Computed values

Task: estimate the r2SCAN result for the (211) face of Zn3Ni2Zr (Imm2) (treated as non-magnetic).
Answer: surface energy 1.70 J/m²

Q: What does r2SCAN give for the (20-1) surface of Y7Ga16Sb (Cm)?
A: The surface energy is 0.92 J/m².

Q: What does r2SCAN+rVV10 give for the (20-25) face of ordered Mg0.375Cd0.375Zn0.25S (R3m)?
A: The surface energy is 0.81 J/m².

Q: What does r2SCAN give for the (310) surface of Tb2MgS4 (Fd-3m)?
A: The surface energy is 0.77 J/m².